DFT results

formula & space group & system & functional & ionisation energy [eV] \\
\hline
KNa2SbS4 & I-42m & (001) surface, 7.8 Å film & PBE & 5.98 \\